Computed values

r2SCAN meta-GGA predicts that Cd as a dilute alloying solute in tetragonal MgZr3N4 in I4/mmm has a heat of solution of Cd on Mg's site of 1.84 eV, a heat of solution of Cd on Mg's site at saturation of 1.84 eV and a change of volume by one atom of Cd on Mg's site of 5.0 Å³.